Simulation summary

Within r2SCAN+rVV10, the band of the Hf-Cl stretch of Cl bonded to Hf (mixed with the torsion of OH bonded to Si; 2 modes per cell) at the reacting site after the step O-H* + HfCl4 → O-HfCl3* + HCl on amorphous SiO2 with 4.1 OH per nm² (1.5 nm² cell) (remark: one small patch, and a learned potential made the glass; the product may have lower forms; less sure, as it couples to atoms that were held) is found to have a share of the assigned vibration in the band of 49 %.